Calculated properties

Formula  Space group  System  Theory  Remark  Result
β-Si<sub>3</sub>N<sub>4</sub>  -  complex of a Si antisite on the N site and a Mg atom occupying a Si lattice site, on the N site with 3 Si neighbours at a mean 1.73 Å, net spin 1 μB at charge 0 and 0 μB at charge -1, in a metastable form at charge 0  HISS  it has rearranged away from the named sites; this method missed its lab check  transition level above valence band (0/-1) 3.97 eV; transition level below conduction band (0/-1) 2.65 eV
a-Ga-Zn-O (cation ratio Ga:Zn = 1:1)  -  O atom (bonded to 2 Ga and 1 Zn; 2.47 Å from the defect) at an O vacancy holding two H (charge 0; as two H on metals; the missing O was bonded to 2 Ga and 1 Zn; nearest metals Ga at 1.8 Å, Ga at 1.9 Å, Zn at 2.4 Å, Zn at 2.6 Å and Ga at 3.4 Å)  r²SCAN  such values missed their lab check; a learned potential made the glass; includes a lasting rearrangement of the glass  quadrupole coupling C_Q of ¹⁷O 4.23 MHz; field-gradient asymmetry η 0.45
clean Rh(111)  -  surface Rh atom (bonded to 9 Rh, and to 2 C of the adsorbate; 0.2 Å above the adsorbate-free surface's top heavy atom; one of 2 alike) beside intact adsorbed CoCp2, coverage 1.01 per nm²  RPBE ΔSCF on r²SCAN+rVV10 geometries  its lab check passed, but had no case like this; partly dissociated, with a bond stretched by over 18%; includes a rearrangement of the slab  core-level Rh 3d5/2 binding energy (from the Fermi level, calibrated to one measured line) 307.18 eV; core-level Rh 3d5/2 binding-energy shift (relative to the substrate's own line) -0.04 eV
2×1-reconstructed clean Ge(001)  -  neutral Te atom on Ge's site, 1.28 nm² cell  r²SCAN+rVV10  includes a rearrangement of the surface; the dopant has lost some of that site's bonds  mean length of the Te atom's bonds to the host (in the fourth atomic layer (under a dimer row)) 2.67 Å
monoclinic HfO<sub>2</sub>  -  Tc atom occupying a Hf lattice site, charge +2, spin 1/2, about C1 symmetry, nucleus: Hf with 7 O at 2.04 to 2.25 Å, 3.42 Å from the atom with the most spin  HSE06  hardly checked against measurements for such a metal; the isotropic part lacks core polarization  isotropic ¹⁷⁷Hf hyperfine coupling a 19.7 MHz; axial ¹⁷⁷Hf hyperfine coupling b (A∥ = a + 2b) 1.65 MHz
ZnCl<sub>2</sub>_ads on tungsten (110)  -  -  optB88-vdW//rev-vdW-DF2  the same calculation in rev-vdW-DF2 missed its lab check; some starts fell apart, so it may be short-lived  adsorption energy (negative if bound) -2.23 eV; formation energy (against Zn(s), HCl(g) and H2(g)) -3.10 eV
hydroxylated hexagonal La<sub>2</sub>O<sub>3</sub>(0001) surface at a coverage of 10.0 OH nm⁻²  -  O atom (in C4H13N2OZr; bonded to H and Zr; accepting an H bond from O) of the adsorbed product of the step O-Zr(NMe2)3* + H2O → O-Zr(NMe2)2(OH)* + HNMe2 (earlier: Zr(NMe2)4 binds at O-H and loses NMe2 as HNMe2), coverage 0.83 per nm²  HSE06 ΔSCF on r²SCAN+rVV10 geometries  not checked against measurements; one of several forms of this termination; the surface is metastable, as it has a lower form; the product may have lower forms; a little less sure, as it converged slowly  core-level O 1s binding-energy shift (relative to O bonded to 2 H in gaseous H2O) -5.65 eV
monoclinic ZrO<sub>2</sub>  -  C atom occupying an O lattice site, on the O site with 3 Zr neighbours at a mean 2.09 Å, net spin 1 μB at charge +3 and 2 μB at charge +2  r²SCAN  it has rearranged away from the named sites; one charge is never the lowest (negative U); the spin is unsure; such energies were too low in their lab check  vertical photoionization energy (electron release from charge +2) 3.78 eV
the aqueous cleavage of the In-N bond of InF2(H2O)-NHIn(OH)2(H2O) (a cluster model of InN) by H3PO4  -  3 further explicit waters, etchant at 1 mol/L, a path on which the metal first binds the new group  ωB97M-V/SMD//B3LYP-D4  this method missed its lab check; the metal has fewer neighbors than in many solids, so may react far more easily than its film; the metal may hold too few waters; ωB97M-V's barriers on metals are below measured ones; forms with a further bridge, which can be much lower, were left out  Gibbs energy barrier at 25 °C (largest rise from the reactants or any minimum reached first, even off the path) 85.9 kJ/mol; log10 of the Eyring rate per bond in s⁻¹ (25 °C, 1 mol/L of etchant) -2.3
cubic Al8 As7 Sb1  F-43m, #216  Cu atom occupying an Al lattice site, an ordered alloy, on the 16e site with 3 As + 1 Sb neighbours at a mean 2.49 Å  DD-RSH-CAM  this charge state isn't settled  distance from the Cu atom to its nearest neighbour, As (charge -2) 2.41 Å; displacement of the Cu atom from the lattice site (charge -2) 0.13 Å
SiBr<sub>2</sub>* → SiBr* + Br* on the Si-terminated Mo<sub>5</sub>Si<sub>3</sub>(110) surface  -  -  r²SCAN+rVV10//rev-vdW-DF2  not checked against measurements  reaction energy (each species adsorbed separately) -0.52 eV
2D PbGeSSe sheet with the SnS prototype structure, Ge and S on the upper face and Pb and Se on the lower face  -  in a form with the polar displacement along the diagonal, on its own relaxed lattice  PBEsol  not checked against measurements  energy relative to the polar form 32.50 meV per 4-atom cell
reaction Cu(P(CH3)3)(Cp)* → Cu(Cp)* + P(CH3)3* on Al-terminated θ-CuAl2(001) precovered with 16.4 H per nm²  -  1.83 nm² cell  harmonic transition-state theory on optB88-vdW//rev-vdW-DF2  the same calculation in rev-vdW-DF2 missed its lab check on clean surfaces' barriers; the surface itself rearranges; the layer rearranges into a higher form than its reference, and a lower one may exist; may include a further rebuilding of the surface; may be too fast, as any rise to the separated fragments isn't counted  log10 of the forward rate constant in s⁻¹ (200 °C) 8.6; log10 of the forward rate constant in s⁻¹ (300 °C) 9.4; log10 of the forward rate constant in s⁻¹ (400 °C) 9.9; log10 of the reaction probability per collision from the gas (300 °C, if the layer doesn't block it) -2.0
rock salt Al0.67Sc0.33N with As on 2.08% of the anion sites  -  stress-free, one quasi-random Al32Sc16N47As cell  r²SCAN+rVV10  -  effective coordination number of Al 5.6; mean bond length of Al 2.060 Å; effective coordination number of Sc 5.8; mean bond length of Sc 2.177 Å; effective coordination number of N 5.6; mean bond length of N 2.092 Å
reactant complex of the gas-phase reaction Mo(cyclo[CH2CHCHCHCHCHCH])(CO)2 + Si(OH)(OSiH3)3 → MoH(OSi(OSiH3)3)(cyclo[CH2CHCHCHCHCHCH])(CO)2  -  singlet; second reactant: a molecular model of a lone silanol; surface modeled: silica  r²SCAN-D4//ωB97X-D3(BJ)  not checked against measurements  enthalpy at 298 K relative to the separated reactants -132.1 kJ/mol
clean Cu(110)  -  Cl atom (in Cl4Mo; bonded to Mo, and to 2 Cu of the surface; one of 2 alike) of the adsorbed product of the step MoCl5 → MoCl4* + Cl*, coverage 0.93 per nm²  r²SCAN+rVV10  the product may have lower forms  bond length Cl-Mo 2.50 Å; shortest bond length Cl-Cu (to the surface) 2.28 Å; longest bond length Cl-Cu (to the surface) 2.45 Å; height above the adsorbate-free surface's top heavy atom 2.0 Å